DFT results

[DFT (r2SCAN)] In1 N3 Sc4 (space group P63/mmc, no. 194): number of electrons in occupied 2p states per N atom = 4.2, occupied N 2p band centre relative to EF = -4.01 eV
[DFT (r2SCAN)] La1 Nb7 O12 (space group P21/c, no. 14): C46 = 3.8 GPa
[DFT (r2SCAN)] Al1 F6 Li2 Na1 (space group R3, no. 146): average partial charge on sodium by Bader partitioning = 0.90 e, average partial charge on lithium by Bader partitioning = 0.92 e, average partial charge on aluminum by Bader partitioning = 2.64 e, average partial charge on fluorine by Bader partitioning = -0.90 e
[DFT (r2SCAN)] Ba2 O4 Zr1 (space group Pbam, no. 55): C11 = 175 GPa, C12 = 98.2 GPa, C13 = 51.5 GPa, C22 = 138 GPa, C23 = 62.3 GPa, C33 = 211 GPa
[hybrid DFT (HSE06)] I2 Si1 Y2 (space group R-3m, no. 166): calculated bandgap energy = 0.46 eV
[DFT (r2SCAN)] Mo1 Pd1 Ti4 (space group P4/mmm, no. 123): plasma frequency = 4.07 eV, vF,rms = 3.04 ×10⁵ m/s, bulk resistivity × electron mean free path = 9.48 ×10⁻¹⁶ Ω m², minimum plasma frequency = 2.77 eV, ħω_p (max) = 4.58 eV, resistivity × MFP along the best axis = 7.52 ×10⁻¹⁶ Ω m²
[DFT (r2SCAN)] Au3 Ba1 (space group Pmmm, no. 47): ħω_p (intraband, unscreened) = 4.74 eV, smallest principal value of unscreened ħω_p = 2.95 eV, energy of the lowest-lying plasmon = 9.06 eV, plasmonic FOM (−Re ε/Im ε) at 633 nm = 0.14, opaque-surface solar absorptance α_sol = 52 %, visible light transmission (VLT) through a 10 nm film = 38 %
[DFT (r2SCAN)] N3 Nb1 Sr2 (space group Cmc21, no. 36): shortest Nb–N distance = 1.93 Å, shortest Sr–N distance = 2.53 Å
[DFT (r2SCAN)] Hg2 Ir1 Na3 O6 (space group C2/m, no. 12): abs(m_spin) on Ir (SOC) = 0.75 Bohr magnetons
[DFT (r2SCAN)] Al3 Fe2 Y1 (space group Cmcm, no. 63): number of electrons in occupied 4d states per Y atom = 2.1, occupied Y 4d band centre relative to EF = -2.05 eV, number of electrons in occupied 3d states per Fe atom = 6.9, occupied Fe 3d band centre relative to EF = -2.19 eV, number of electrons in occupied 3p states per Al atom = 2.4, occupied Al 3p band centre relative to EF = -3.19 eV
[r2SCAN+U] Br2 Cl4 K2 U1 (space group C2/m, no. 12): electron effective mass mn* (density of states) = 16 m_e, effective density of states for electrons at room temperature = 1.6e+21 cm^-3, energy of the next same-spin conduction band above the lowest conduction band = 0.37 eV, energy distance to the bottom of the conduction band of opposite spin = 0.99 eV, hole effective mass mp* = 23 m_e, hole density-of-states effective mass = 7.4 m_e
[DFT (r2SCAN)] F6 Fr2 Na1 Ru1 (space group Fm-3m, no. 225): shortest Ru–F distance = 2.02 Å, shortest Na–F distance = 2.42 Å, shortest Fr–F distance = 3.15 Å